First-principles data

According to r2SCAN, B trapped at a vacancy in Zr (zirconium) (P6_3/mmc) (B next to 6 Zr) has a minimum B-Zr distance of 2.29 Å, an offset of the boron atom from the closest occupied zirconium site (perfect-crystal position) of 2.21 Å and a B displacement from the center of the nearest Zr vacancy of 3.9 Å.